Calculated properties

| Formula | System | Functional | Remark | Equilibrium charge state q for EF at the monoclinic HfO2 CBM [e] |
|---|---|---|---|---|
| O vacancy near the interface of monoclinic HfO2 with its (001) face on amorphous SiO2 | m-HfO2 side of interface 1, defect-interface separation 0.7 Å | TASK | one site in one model; shallow levels aren't counted; the defect moves or rebonds away from this site; its rebonding leaves an atom further out short of a bond | -2 |